At the PET-OMat-S (machine-learned potential) level, tetragonal SnAgBa in No. 129 shows a Hill-averaged shear modulus GH of 12.53 GPa, a modulus of elasticity (Hill average) of 33.08 GPa, an elastic stiffness c11 of 56.20 GPa, an elastic stiffness c12 of 10.51 GPa, an elastic stiffness c13 of 24.72 GPa and an elastic stiffness c33 of 43.87 GPa. Measurements on InAs (F-43m) find a shear modulus of 28 GPa and a Young's modulus of 76 GPa (polycrystal). At the DFT (r2SCAN) level, InAs in P42/mnm shows a Hill-averaged shear modulus GH of 10.43 GPa, a modulus of elasticity (Hill average) of 29.37 GPa, an elastic stiffness c11 of 57.58 GPa, an elastic stiffness c12 of 56.74 GPa and an elastic stiffness c13 of 36.43 GPa. According to PET-OMat-S (machine-learned potential), trigonal Sn2LaBaGe2 in No. 164 has a Hill-averaged shear modulus GH of 18.49 GPa, a modulus of elasticity (Hill average) of 48.38 GPa, an elastic stiffness c11 of 66.79 GPa, an elastic stiffness c12 of 39.64 GPa, an elastic stiffness c13 of 29.32 GPa and an elastic stiffness c33 of 54.22 GPa. At the MACE-MPA-0 (machine-learned potential) level, rhombohedral AuIr3 in No. 166 shows a Hill-averaged shear modulus GH of 99.14 GPa, a modulus of elasticity (Hill average) of 266.4 GPa, an elastic stiffness c11 of 514.7 GPa, an elastic stiffness c12 of 223.2 GPa, an elastic stiffness c13 of 173.1 GPa and an elastic stiffness c33 of 412.8 GPa. According to MACE-MPA-0 (machine-learned potential), rhombohedral LaK2RbBr6 in No. 146 has a Hill-averaged shear modulus GH of 3.83 GPa, a modulus of elasticity (Hill average) of 10.39 GPa, an elastic stiffness c11 of 17.81 GPa, an elastic stiffness c12 of 10.58 GPa, an elastic stiffness c13 of 9.52 GPa and an elastic stiffness c33 of 14.25 GPa. At the DFT-PBEsol level, Cd3Hg3Se2TeS3 in Cm shows a Hill-averaged shear modulus GH of 14.80 GPa, a modulus of elasticity (Hill average) of 40.59 GPa, a highest Γ-point phonon frequency of the simulation cell of 267.8 cm⁻¹, a mixing enthalpy with respect to Cm Cd3Hg3Se2Te4 and Cm Cd3Hg3Se2S4 of 15.81 meV/atom, a VRH Poisson's ratio of 0.371 and a polycrystalline P-wave velocity of 3.304 km s⁻¹. According to PET-MAD-S 1.6 (machine-learned potential), tetragonal SnHg2GeAs4 in No. 82 has a Hill-averaged shear modulus GH of 25.70 GPa, a modulus of elasticity (Hill average) of 67.38 GPa, an elastic stiffness c11 of 82.30 GPa, an elastic stiffness c12 of 48.91 GPa, an elastic stiffness c13 of 48.52 GPa and an elastic stiffness c33 of 77.86 GPa. According to DFT-PBEsol, rhombohedral AlBNAs in No. 160 has a Hill-averaged shear modulus GH of 103.2 GPa, a modulus of elasticity (Hill average) of 252.6 GPa, an elastic stiffness c11 of 337.3 GPa, an elastic stiffness c12 of 72.85 GPa and an elastic stiffness c13 of 51.50 GPa. When YVO4 (I41/amd) is measured, the Young's modulus is 133 GPa and the Poisson's ratio is 0.33 (single crystal, Nd-doped). At the DFT-PBEsol level, scheelite-type yttrium orthovanadate shows a Hill-averaged shear modulus GH of 60.68 GPa, a modulus of elasticity (Hill average) of 160.9 GPa, an energy difference ΔE with respect to the I41/amd phase of 25.16 meV/atom, a VRH Poisson's ratio of 0.326 and a polycrystalline P-wave velocity of 6.957 km s⁻¹. At the PET-OMat-S (machine-learned potential) level, YSc5Al4 in P4/mmm shows a Hill-averaged shear modulus GH of 34.38 GPa, a modulus of elasticity (Hill average) of 87.56 GPa, an elastic stiffness c11 of 84.37 GPa, an elastic stiffness c12 of 49.79 GPa, an elastic stiffness c13 of 59.03 GPa and an elastic stiffness c33 of 75.12 GPa. According to PET-OMAD-S (machine-learned potential), Sn3Ge7 in R3m has a Hill-averaged shear modulus GH of 22.27 GPa, a modulus of elasticity (Hill average) of 58.43 GPa, an elastic stiffness c11 of 83.00 GPa, an elastic stiffness c12 of 32.43 GPa, an elastic stiffness c13 of 34.33 GPa and an elastic stiffness c33 of 99.56 GPa. At the PET-OMat-S (machine-learned potential) level, tetragonal Tl2RuIr3Sc6 in No. 107 shows a Hill-averaged shear modulus GH of 50.30 GPa, a modulus of elasticity (Hill average) of 128.0 GPa, a highest Γ-point phonon frequency of the simulation cell of 314.2 cm⁻¹, a mixing enthalpy with respect to P4/mmm Sc3Ru2Tl and P4/mmm Sc3Ir2Tl of -7.813 meV/atom, a VRH Poisson's ratio of 0.273 and a polycrystalline P-wave velocity of 4.048 km s⁻¹. According to PET-OMat-S (machine-learned potential), orthorhombic V2HfSi6 in No. 21 has a Hill-averaged shear modulus GH of 110.0 GPa, a modulus of elasticity (Hill average) of 268.6 GPa, a VRH Poisson's ratio of 0.221, a polycrystalline P-wave velocity of 7.195 km s⁻¹, a polycrystalline shear wave velocity of 4.308 km s⁻¹ and a θD from elastic constants of 589.3 K. According to PET-OMAD-S (machine-learned potential), cubic Tl4SbBi3 in No. 215 has a Hill-averaged shear modulus GH of 10.08 GPa, a modulus of elasticity (Hill average) of 27.33 GPa, an elastic stiffness c11 of 39.53 GPa, an elastic stiffness c12 of 27.77 GPa, an elastic stiffness c44 of 14.46 GPa and a VRH Poisson's ratio of 0.356. According to PET-OMAD-S (machine-learned potential), Mg2HgO3 in I4/mmm has a Hill-averaged shear modulus GH of 48.74 GPa, a modulus of elasticity (Hill average) of 131.0 GPa, an elastic stiffness c11 of 251.2 GPa, an elastic stiffness c12 of 77.41 GPa, an elastic stiffness c13 of 109.0 GPa and an elastic stiffness c33 of 172.6 GPa. At the MACE-MPA-0 (machine-learned potential) level, monoclinic WTaCN in No. 6 shows a Hill-averaged shear modulus GH of 141.1 GPa, a modulus of elasticity (Hill average) of 373.9 GPa, a VRH Poisson's ratio of 0.326, a polycrystalline P-wave velocity of 5.971 km s⁻¹, a polycrystalline shear wave velocity of 3.037 km s⁻¹ and a θD from elastic constants of 461.1 K. According to DFT-PBEsol, trigonal GaCsAsH in No. 156 has a Hill-averaged shear modulus GH of 21.56 GPa, a modulus of elasticity (Hill average) of 53.46 GPa, an elastic stiffness c11 of 79.85 GPa, an elastic stiffness c12 of 22.13 GPa and an elastic stiffness c13 of 18.46 GPa. According to PET-MAD-S 1.6 (machine-learned potential), trigonal CdLiKS2 in No. 156 has a Hill-averaged shear modulus GH of 20.56 GPa, a modulus of elasticity (Hill average) of 52.01 GPa, an elastic stiffness c11 of 66.00 GPa, an elastic stiffness c12 of 25.46 GPa, an elastic stiffness c13 of 22.18 GPa and an elastic stiffness c33 of 60.66 GPa. According to rVV10, monoclinic In2Lu2Se5S in No. 8 has a Hill-averaged shear modulus GH of 16.58 GPa, a modulus of elasticity (Hill average) of 43.27 GPa, a VRH Poisson's ratio of 0.305 and a hole conductivity effective mass (directional harmonic mean) of 0.308 m0. At the DFT (r2SCAN) level, tetragonal Al3RuMn2 in No. 123 (remark: doubtful) shows a Hill-averaged shear modulus GH of 88.77 GPa, a modulus of elasticity (Hill average) of 217.6 GPa, an elastic stiffness c11 of 204.6 GPa, an elastic stiffness c12 of 106.9 GPa, an elastic stiffness c13 of 86.30 GPa and an elastic stiffness c33 of 220.4 GPa. According to DFT (r2SCAN), tetragonal BiPt2Sc2Sb in No. 115 has a Hill-averaged shear modulus GH of 53.40 GPa, a modulus of elasticity (Hill average) of 139.0 GPa, a highest Γ-point phonon frequency of the simulation cell of 248.4 cm⁻¹, a mixing enthalpy with respect to F-43m ScPtSb and F-43m ScPtBi of 1.777 meV/atom, a VRH Poisson's ratio of 0.301 and a polycrystalline P-wave velocity of 4.299 km s⁻¹. At the PET-MAD-S 1.6 (machine-learned potential) level, tetragonal magnesium indium sulfide (MgIn2S4) in No. 82 shows a Hill-averaged shear modulus GH of 16.24 GPa, a modulus of elasticity (Hill average) of 41.85 GPa, an elastic stiffness c11 of 42.41 GPa, an elastic stiffness c12 of 27.13 GPa, an elastic stiffness c13 of 27.77 GPa and an elastic stiffness c33 of 47.52 GPa. At the PET-OMat-S (machine-learned potential) level, cubic SnNiGe in No. 216 shows a Hill-averaged shear modulus GH of 15.62 GPa, a modulus of elasticity (Hill average) of 44.35 GPa, an elastic stiffness c11 of 136.8 GPa, an elastic stiffness c12 of 69.03 GPa, an elastic stiffness c44 of 8.76 GPa and a VRH Poisson's ratio of 0.419. According to MACE-MPA-0 (machine-learned potential), TiIr4Al5 in P4/mmm has a Hill-averaged shear modulus GH of 93.46 GPa, a modulus of elasticity (Hill average) of 244.2 GPa, an elastic stiffness c11 of 344.6 GPa, an elastic stiffness c12 of 150.9 GPa, an elastic stiffness c13 of 174.1 GPa and an elastic stiffness c33 of 234.8 GPa. At the PET-OMAD-S (machine-learned potential) level, orthorhombic WHfTiC3 in No. 44 shows a Hill-averaged shear modulus GH of 159.9 GPa, a modulus of elasticity (Hill average) of 400.3 GPa, a VRH Poisson's ratio of 0.252, a polycrystalline P-wave velocity of 6.465 km s⁻¹, a polycrystalline shear wave velocity of 3.724 km s⁻¹ and a θD from elastic constants of 558.5 K. According to MACE-MPA-0 (machine-learned potential), cubic GaCoRuGe in No. 216 has a Hill-averaged shear modulus GH of 58.26 GPa, a modulus of elasticity (Hill average) of 159.2 GPa, an elastic stiffness c11 of 283.8 GPa, an elastic stiffness c12 of 156.9 GPa, an elastic stiffness c44 of 55.02 GPa and a VRH Poisson's ratio of 0.367. At the PET-MAD-S 1.6 (machine-learned potential) level, tetragonal Ru3Sc2Ta in No. 123 shows a Hill-averaged shear modulus GH of 91.08 GPa, a modulus of elasticity (Hill average) of 227.1 GPa, an elastic stiffness c11 of 343.4 GPa, an elastic stiffness c12 of 70.44 GPa, an elastic stiffness c13 of 52.41 GPa and an elastic stiffness c33 of 310.8 GPa. According to DFT (LDA), rhombohedral AlGa3As3Sb in No. 160 has a Hill-averaged shear modulus GH of 39.39 GPa, a modulus of elasticity (Hill average) of 98.92 GPa, an elastic stiffness c11 of 125.4 GPa, an elastic stiffness c12 of 43.50 GPa, an elastic stiffness c13 of 33.17 GPa and an elastic stiffness c33 of 136.7 GPa. At the DFT (r2SCAN) level, triclinic Ta2Cs2TeSSe4 in No. 1 shows a Hill-averaged shear modulus GH of 8.79 GPa, a modulus of elasticity (Hill average) of 22.37 GPa, a VRH Poisson's ratio of 0.273, a polycrystalline P-wave velocity of 2.228 km s⁻¹, a polycrystalline shear wave velocity of 1.246 km s⁻¹ and a θD from elastic constants of 129.6 K. According to DFT-PBEsol, Ti2Pt2SiGe in P-4m2 has a Hill-averaged shear modulus GH of 69.05 GPa, a modulus of elasticity (Hill average) of 183.0 GPa, a highest Γ-point phonon frequency of the simulation cell of 357.1 cm⁻¹, a mixing enthalpy with respect to F-43m TiPtGe and F-43m TiPtSi of -1.245 meV/atom, a VRH Poisson's ratio of 0.325 and a polycrystalline P-wave velocity of 5.270 km s⁻¹. According to PET-OMat-S+D3(BJ) (machine-learned potential), monoclinic YClIBr in No. 5 has a Hill-averaged shear modulus GH of 4.83 GPa, a modulus of elasticity (Hill average) of 12.51 GPa, a highest Γ-point phonon frequency of the simulation cell of 253.5 cm⁻¹, a mixing enthalpy with respect to C2/m YClBr2 and C2/m YClI2 of 2.615 meV/atom and a VRH Poisson's ratio of 0.295. At the DFT (r2SCAN) level, tetragonal TiSi4C5 in No. 82 shows a Hill-averaged shear modulus GH of 132.7 GPa, a modulus of elasticity (Hill average) of 329.3 GPa, an elastic stiffness c11 of 359.0 GPa, an elastic stiffness c12 of 124.2 GPa and an elastic stiffness c13 of 149.6 GPa.